Simulation summary

(11-20)-plane 180° domain wall of wz-BN, (11-20) armchair IDB, εxx = εyy = +4% with z ∥ c; r2SCAN+rVV10 (remark: this method missed its lab check); wall-normal expansion: 4 pm
(10-10)-plane 180° domain wall of wz-AlP, (10-10) inversion domain boundary, IDB* structure, εxx = εyy = -3% with z ∥ c; r2SCAN+rVV10 (remark: this method missed its lab check); wall-normal expansion: 5 pm
(21-30)-plane 180° domain wall of wz-GaP, IDB* inversion domain boundary, kinks every 2½ unit cells, wall step by motion of these kinks, biaxial strain of +3% normal to the c axis; r2SCAN+rVV10 (remark: this method missed its lab check); wall-normal expansion: 10 pm
(11-20)-plane 180° domain wall of wz-CuBr, (11-20) armchair IDB, εxx = εyy = +3% with z ∥ c; r2SCAN+rVV10 (remark: this method missed its lab check); wall-normal expansion: -4 pm
(10-10)-plane 180° domain wall of wz-ZnO, (10-10) inversion domain boundary, IDB* structure, εxx = εyy = +5% with z ∥ c; r2SCAN+rVV10 (remark: this method missed its lab check); wall-normal expansion: 4 pm
(10-10)-plane 180° domain wall of wz-AlN, (10-10) inversion domain boundary, IDB* structure, εxx = εyy = -2% with z ∥ c; r2SCAN+rVV10 (remark: this method missed its lab check); wall-normal expansion: 2 pm
(31-40)-plane 180° domain wall of wz-CdSe, IDB* inversion domain boundary, kinks every 3½ unit cells, wall step by motion of these kinks, biaxial strain of +3% normal to the c axis; r2SCAN+rVV10 (remark: this method missed its lab check); wall-normal expansion: 11 pm
the 180° domain wall on (11-20) in wurtzite LiI, the armchair inversion boundary; r2SCAN+rVV10 (remark: this method missed its lab check); wall-normal expansion: 7 pm